Simulation summary

Compound	Symmetry	Case	Method	Remark	Result
InGaAlN₃	Cc	(100) in-plane biaxial strain of +2.4%, no out-of-plane cell relaxation	PET-OMAD-S (machine-learned potential)	-	strain energy 16.40 meV/atom; ⟨σ∥⟩ (tension positive) 8.530 GPa
Ba₂TiSi₂O₈	P4bm	+3% (001) biaxial strain	rigid-ion Morse (force field)	-	strain energy 17.95 meV/atom; ⟨σ∥⟩ (tension positive) 6.289 GPa
BaSrTi₂O₆ (BST50)	Pmm2	[001] axis strained uniaxially by +2.4%	rigid-ion Morse (force field)	doubtful	strain energy 5.099 meV/atom; uniaxial stress (tension positive) 5.406 GPa
Cd₅SeTe₄	R3m	-2.4% (0001) biaxial strain	DFT-PBEsol	-	strain energy 9.562 meV/atom; ⟨σ∥⟩ (tension positive) -1.857 GPa
HgCdSTe	R3m	(10-10) in-plane biaxial strain of +1.5%, no out-of-plane cell relaxation	PET-OMAD-S (machine-learned potential)	-	strain energy 4.336 meV/atom; ⟨σ∥⟩ (tension positive) 1.514 GPa
TaVN₂	P-6m2	-2.4% (10-10) biaxial strain	PET-MAD-S 1.6 (machine-learned potential)	-	strain energy 26.40 meV/atom; ⟨σ∥⟩ (tension positive) -18.76 GPa
Hf3SiO8	Immm	-1.6% uniaxial strain along [010]	SevenNet-0 (machine-learned potential)	-	strain energy 3.651 meV/atom; uniaxial stress (tension positive) -6.478 GPa
BaZrSb6	C2/m	+1.2% biaxial strain in the (001) plane	PET-MAD-S 1.6 (machine-learned potential)	-	strain energy 1.530 meV/atom; ⟨σ∥⟩ (tension positive) 0.635 GPa